Crystal & Symmetry & System & Functional & Largest paramagnetic-state d-shell local moment at long times [μB] & Largest instantaneous d-electron local moment [μB] \\
\hline
BaSr2Mn2Si4O14 & C2, no. 5 & - & PBEsol+DMFT & 3.917 & 3.996 \\
BaTi4O6 & P4/mmm, no. 123 & - & PBEsol+DMFT & 0.251 & 1.464 \\
Ni5AlAs & P4/mmm & neutral Al vacancy, 28-atom cell & PBEsol+DMFT & 0.146 & 0.998 \\
Zr3O & R-3c, no. 167 & cobalt dopant on a zirconium site (CoZr), 1 in 24 & PBEsol+DMFT & 1.012 & 1.662 \\
V2CS & P63/mmc & - & PBEsol+DMFT & 0.200 & 1.796 \\
NbFeCo4 & F-43m, no. 216 & neutral niobium vacancy (VNb), 24-atom cell & PBEsol+DMFT & 2.658 & 2.841 \\
Co7Ga3 & C2/m, no. 12 & (010) surface, 4.0 Å film & PBEsol+DMFT & 1.614 & 1.880 \\
layered perovskite distrontium ruthenate & I4/mmm, no. 139 & - & PBEsol+DMFT & 0.829 & 1.730 \\